With AFQMC on cohesion (with the RPA's size correction), we obtain for ordered Ba0.4Sr0.6O (space group I4/mmm, No. 139) an E_coh (AFQMC) of 5.14 eV per atom and a relative correlation contribution to the cohesive energy of 38 %. Calculations on matlockite-type calcium hydride chloride with AFQMC on cohesion (with the RPA's size correction) yield an E_coh (AFQMC) of 3.58 eV per atom and a relative correlation contribution to the cohesive energy of 24 %. Calculations on AgSbTeO6 (space group P312, No. 149) with AFQMC on cohesion (with the RPA's size correction) yield an E_coh (AFQMC) of 3.78 eV per atom and a relative correlation contribution to the cohesive energy of 61 %. Calculations on zinc-blende copper monobromide with AFQMC on cohesion (with the RPA's size correction) yield an E_coh (AFQMC) of 3.00 eV per atom and a relative correlation contribution to the cohesive energy of 43 %. In the lab, it shows a cohesive energy of 132.8 kcal/mol. With AFQMC on cohesion (with the RPA's size correction), we obtain for Sr2CuAlO4 (space group P4/mmm, No. 123) an E_coh (AFQMC) of 5.34 eV per atom and a relative correlation contribution to the cohesive energy of 37 %. With AFQMC on cohesion (with the RPA's size correction), we obtain for Na2GaAlC2 (space group P-4m2, No. 115) an E_coh (AFQMC) of 3.68 eV per atom and a relative correlation contribution to the cohesive energy of 43 %. With AFQMC on cohesion (with the RPA's size correction), we obtain for CsTlO2 (space group R-3m, No. 166) an E_coh (AFQMC) of 3.23 eV per atom and a relative correlation contribution to the cohesive energy of 67 %. Calculations on chalcopyrite NaPN2 (space group I-42d) with AFQMC on cohesion (with the RPA's size correction) yield an E_coh (AFQMC) of 4.34 eV per atom and a relative correlation contribution to the cohesive energy of 48 %. Calculations on CaCu2MgN2 (space group P-4m2, No. 115) with AFQMC on cohesion (with the RPA's size correction) yield an E_coh (AFQMC) of 3.82 eV per atom and a relative correlation contribution to the cohesive energy of 57 %. Calculations on aluminum orthoarsenate (AlAsO4) (space group I-4, No. 82) with AFQMC on cohesion (with the RPA's size correction) yield an E_coh (AFQMC) of 5.18 eV per atom and a relative correlation contribution to the cohesive energy of 39 %. Calculations on CsRb2As (space group Fm-3m, No. 225) with AFQMC on cohesion (with the RPA's size correction) yield an E_coh (AFQMC) of 1.70 eV per atom and a relative correlation contribution to the cohesive energy of 70 %. Calculations on lithium orthoantimonate (Li3SbO4) (space group P2/c, No. 13) with AFQMC on cohesion (with the RPA's size correction) yield an E_coh (AFQMC) of 4.38 eV per atom and a relative correlation contribution to the cohesive energy of 42 %. Calculations on rock-salt AgCl (space group Fm-3m) with AFQMC on cohesion (with the RPA's size correction) yield an E_coh (AFQMC) of 2.79 eV per atom and a relative correlation contribution to the cohesive energy of 40 %. In experiments on it, the cohesive energy is 127 kcal/mol (six-coordinate structure). Calculations on (NH4)2NaAlF6 (space group Fm-3m, No. 225) with AFQMC on cohesion (with the RPA's size correction) yield an E_coh (AFQMC) of 4.00 eV per atom and a relative correlation contribution to the cohesive energy of 29 %. Calculations on MgZnC (space group F-43m, No. 216) with AFQMC on cohesion (with the RPA's size correction) yield an E_coh (AFQMC) of 3.18 eV per atom and a relative correlation contribution to the cohesive energy of 47 %. With AFQMC on cohesion (with the RPA's size correction), we obtain for LiZnN (space group F-43m) an E_coh (AFQMC) of 3.02 eV per atom and a relative correlation contribution to the cohesive energy of 54 %. With AFQMC on cohesion (with the RPA's size correction), we obtain for LiSiBO4 (space group I-4, No. 82) an E_coh (AFQMC) of 6.18 eV per atom and a relative correlation contribution to the cohesive energy of 29 %. With AFQMC on cohesion (with the RPA's size correction), we obtain for NaTlO2 (space group R-3m, No. 166) an E_coh (AFQMC) of 3.47 eV per atom and a relative correlation contribution to the cohesive energy of 57 %. With AFQMC on cohesion (with the RPA's size correction), we obtain for SrCuSeF (space group P4/nmm, No. 129) an E_coh (AFQMC) of 4.42 eV per atom and a relative correlation contribution to the cohesive energy of 33 %. Calculations on RbClF2 (space group I4/mcm) with AFQMC on cohesion (with the RPA's size correction) yield an E_coh (AFQMC) of 2.70 eV per atom and a relative correlation contribution to the cohesive energy of 53 %. With AFQMC on cohesion (with the RPA's size correction), we obtain for LiCaN (space group Pnma, No. 62) an E_coh (AFQMC) of 3.49 eV per atom and a relative correlation contribution to the cohesive energy of 49 %. Calculations on NaAgF4 (space group C2/m) with AFQMC on cohesion (with the RPA's size correction) yield an E_coh (AFQMC) of 2.93 eV per atom and a relative correlation contribution to the cohesive energy of 49 %. Calculations on double perovskite Pb2MgTeO6 (space group R-3, No. 148) with AFQMC on cohesion (with the RPA's size correction) yield an E_coh (AFQMC) of 4.34 eV per atom and a relative correlation contribution to the cohesive energy of 55 %. With AFQMC on cohesion (with the RPA's size correction), we obtain for CaCN2 (space group R-3m) an E_coh (AFQMC) of 5.71 eV per atom and a relative correlation contribution to the cohesive energy of 36 %.